Calculated properties

At the HSE06, on rev-vdW-DF2's cells level, bismuth disulfide (space group No. 12) shows a HSE06 band gap change under 1% in-plane tensile strain of 32 meV.